compound	symmetry	case	lab value	theory	result
ordered PSe₀.₅S₀.₅	Cmc2₁	-	-	r²SCAN+D4	crystal density 2.61 g/cm³; ΔE vs. competing phases 61 meV/atom
Li₂Fe₃Ni₉Si₄P₃	P6̄	double counting: fixed, kelvin: 300	-	PBEsol+DMFT at 300 K with a fixed double counting, paramagnetic	DMFT spectral gap in the paramagnetic state 0.0 eV; effective mass enhancement from dynamical mean-field theory 2.5; linear specific-heat coefficient γ (DMFT, per f.u.) 97.6 mJ/(mol K²); max. long-lived local moment m_z (DMFT, PM phase) 0.9 μ_B; largest equal-time local moment ⟨m_z²⟩^(1/2) from dynamical mean-field theory (DMFT) 1.97 μ_B
CaMg₂Bi₂	P3̄m1	-	density 5.8 g/cm³ (Al2CaSi2 type, direct density measurement)	r2SCAN	crystal density 5.59 g/cm³; cohesive energy 2.72 eV atom⁻¹
BaCoO₂	C2/c	-	-	r2SCAN	heat of formation -1.9 eV atom⁻¹
Li2WS4	P-42c	-	-	r2SCAN	theoretical band-gap energy 2.4 eV
LiMnNiSi	P4/nmm	-	-	r2SCAN	theoretical band-gap energy 0.0 eV
Cu₂FeTiS₄	P4̄2m	-	-	r2SCAN	net magnetization 0.0 μB/atom
MoBr₃	P6₃/mcm	-	-	r²SCAN+rVV10	net magnetization 0.0 μB/atom